orthorhombic RbAgH$_{2}$I$_{4}$ [I222]
functional: vdW-DF3-opt2
remark: without LO-TO splitting
highest phonon wavenumber at q = 0 (without LO–TO splitting): 744 cm-1

Ca2NiPt3 [R-3m]
functional: HSE
lowest zone-center optical phonon frequency (negative if imaginary): 73.65 cm-1

chalcostibite CuSbS$_{2}$ [Pnma], -2.4% biaxial strain in the (001) plane, other dimensions held
functional: GGA-PBEsol
strain energy per atom: 11.22 meV per atom
mean in-plane normal stress in the tension-positive convention: -3.981 GPa

orthorhombic AgCuAl [Fmmm]
functional: HSE
D(E) averaged from about 0.2 eV below to about 0.2 eV above E$_{F}$: 0.255 states/eV per atom